{"compound": "HfCrB4", "space_group": "Cmmm", "method": "r2SCAN meta-GGA", "compression modulus [GPa]": 257}
{"compound": "K4CoMo4O15", "space_group": "P-1", "method": "r²SCAN+U", "compression modulus [GPa]": 42}
{"compound": "Y6Bi2SbTe3", "space_group": "C2/m", "method": "r²SCAN+rVV10", "compression modulus [GPa]": 64}
{"compound": "Ba3InGaSi2", "space_group": "Imm2", "method": "r2SCAN meta-GGA", "compression modulus [GPa]": 37}
{"compound": "Zr2MnSi2", "space_group": "C2/m", "method": "r2SCAN meta-GGA", "compression modulus [GPa]": 135}
{"compound": "Ca8As5S", "space_group": "I-4", "method": "r²SCAN+rVV10", "compression modulus [GPa]": 50}
{"compound": "CuScZrSe4", "space_group": "Imma", "method": "r2SCAN meta-GGA", "compression modulus [GPa]": 72}
{"compound": "AuNbS3", "space_group": "Cmcm", "method": "r2SCAN meta-GGA", "compression modulus [GPa]": 97}
{"compound": "Ag2CdGeTe4", "space_group": "I-42m", "method": "r²SCAN+rVV10", "compression modulus [GPa]": 46}
{"compound": "Y6Sn2SbSe3", "space_group": "C2/m", "method": "r²SCAN+rVV10", "compression modulus [GPa]": 67}
{"compound": "ScSb2", "space_group": "Pnma", "method": "r2SCAN meta-GGA", "compression modulus [GPa]": 69}
{"compound": "NiPdZnIn", "space_group": "F-43m", "method": "r2SCAN meta-GGA", "compression modulus [GPa]": 147}
{"compound": "MoMnAlC", "space_group": "P-3m1", "method": "r2SCAN meta-GGA", "compression modulus [GPa]": 170}
{"compound": "cerium arsenide (CeAs)", "space_group": "Fm-3m", "method": "r²SCAN+rVV10", "compression modulus [GPa]": 64}
{"compound": "LaRhAuSi2", "space_group": "I-4m2", "method": "r2SCAN meta-GGA", "compression modulus [GPa]": 130}
{"compound": "Sr2Zn2Sb2O", "space_group": "P63/mmc", "method": "r2SCAN meta-GGA", "compression modulus [GPa]": 55}
{"compound": "BaAg2GeTeS3", "space_group": "P1", "method": "r²SCAN+rVV10", "compression modulus [GPa]": 35}
{"compound": "Ni2CuGa2", "space_group": "P4/mbm", "method": "r2SCAN meta-GGA", "compression modulus [GPa]": 159}
{"compound": "NbNiGa", "space_group": "F-43m", "method": "r2SCAN meta-GGA", "compression modulus [GPa]": 171}
{"compound": "ZrNb2Al4", "space_group": "I4/mmm", "method": "r2SCAN meta-GGA", "compression modulus [GPa]": 137}
{"compound": "C11H10Cu2I2N2S", "space_group": "P-1", "method": "r²SCAN+rVV10", "compression modulus [GPa]": 18}
{"compound": "Y2NiPd", "space_group": "Pmc21", "method": "r2SCAN meta-GGA", "compression modulus [GPa]": 86}
{"compound": "Ba2Pt", "space_group": "P42/mnm", "method": "r2SCAN meta-GGA", "compression modulus [GPa]": 26}
{"compound": "tantalum diphosphide (TaP2)", "space_group": "C2/m", "method": "r2SCAN meta-GGA", "compression modulus [GPa]": 172}
{"compound": "Y6CS2", "space_group": "C2/m", "method": "r²SCAN+rVV10", "compression modulus [GPa]": 63}
{"compound": "CuPdAsS2", "space_group": "Cmc21", "method": "r2SCAN meta-GGA", "compression modulus [GPa]": 103}
{"compound": "C16H28Mg3N2O24", "space_group": "P-1", "method": "r²SCAN+rVV10", "compression modulus [GPa]": 35}
{"compound": "CaNi2Ge2", "space_group": "I4/mmm", "method": "r2SCAN meta-GGA", "compression modulus [GPa]": 97}
{"compound": "Sr3CoRuO6", "space_group": "C2/c", "method": "r²SCAN+U", "compression modulus [GPa]": 113}
{"compound": "ScNi2RhB", "space_group": "P4/mmm", "method": "r2SCAN meta-GGA", "compression modulus [GPa]": 186}
{"compound": "AgGa6", "space_group": "P4/mmm", "method": "r2SCAN meta-GGA", "compression modulus [GPa]": 65}
{"compound": "SrTiRuP2", "space_group": "I-4m2", "method": "r2SCAN meta-GGA", "compression modulus [GPa]": 88}